DFT results

We ran r2SCAN meta-GGA on N on Si's site with added H near the interface of Si4O5N2 on Si(001) (7.3 Å into the Si from interface 1) (remark: one site in one model; shallow levels aren't counted; the passivant doesn't stay bonded at the defect) and found that its stable charge across the gap of Si is 0.00 e.
We ran HSE06 hybrid DFT on an O vacancy near the SiO2/Si(001) interface (model 3) (distance from interface 1 into the amorphous SiO2: 1.8 Å) (remark: one site in one model; shallow levels aren't counted) and found that its stable charge across the gap of Si is 0.00 e.
We ran r2SCAN meta-GGA on O_i near the interfaces of the HfO2/SiO2/Si(001) stack (2.0 Å into the amorphous SiO2 from interface 2, the first interface of SiO2 with HfO2, bonded to 1 Hf + 1 Si at charge -2) (remark: one site in one model; shallow levels aren't counted) and found that its stable charge across the gap of Si is -2 e.
We ran TASK on interstitial H near the HfO2/Si(001) interface (0.7 Å into the amorphous HfO2 from interface 1, the upper (001) face of Si against HfO2, bonded to 1 O at charge +1, bonded to 1 Hf + 1 Si at charge -1) (remark: one site in one model; shallow levels aren't counted; its depth differs with its charge) and found that its stable charge across the gap of Si is 1 e.
When an O vacancy near the interface of Hf0.5Zr0.5O2/SiO2 on the (001) surface of Si (0.6 Å into the amorphous SiO2 from interface 2, the first interface of SiO2 with Hf0.5Zr0.5O2, at a site bonded to 2 Si) is calculated with TASK (remark: one site in one model; shallow levels aren't counted), the stable charge across the gap of Si is 0.00 e.